| crystal | case | method | remark | result |
|---|---|---|---|---|
| amorphous phase of In-Ga-Zn-O with 2:3:1 cation stoichiometry | O atom (bonded to 3 Ga at 1.86 to 1.93 Å), sample 4, generated by quenching, no defect introduced | LAK on r2SCAN geometries | such values missed their lab check; a learned potential made the glass | quadrupole coupling C_Q of ¹⁷O 5.42 MHz |
| amorphous In-Zn-O with In:Zn = 1:5 | O atom (of a hydroxyl; neighbours Zn at 1.99 Å (which has 4 O), Zn at 2.04 Å (4 O), Zn at 2.07 Å (5 O); H at 0.999 Å; 1.0 Å from the defect) at interstitial H (charge +1; as a hydroxyl; nearest metals Zn at 2.3 Å, Zn at 2.4 Å, Zn at 2.6 Å, Zn at 2.7 Å and Zn at 2.8 Å) | r2SCAN | such values missed their lab check; a learned potential made the glass; includes a lasting rearrangement of the glass | quadrupole coupling C_Q of ¹⁷O -4.33 MHz; field-gradient asymmetry η 0.23 |